{"formula": "WO3(102)", "sg": "P21/c", "case": "outermost layer O, subsurface O and W", "xc": "r²SCAN", "vertical relaxation of surface oxygen (negative towards the centre of the slab) [angstrom]": 0.56}